First-principles data

* diamond cubic Si, V<sub>Si</sub>–Bi<sub>Si</sub> complex, charge -1, spin 1, about C3v symmetry, nucleus: Bi with 3 Si at 2.71 Å, part of the defect, 3.27 Å from the atom with the most spin: HSE06 (remark: rough, as it's sensitive to the k-mesh; the isotropic part lacks core polarization) ²⁰⁹Bi A<sub>xx</sub> (principal hyperfine value of smallest magnitude) 3.66 MHz, ²⁰⁹Bi hyperfine tensor eigenvalue middle in magnitude -15.9 MHz, bismuth-209 hyperfine principal value, largest by magnitude -15.9 MHz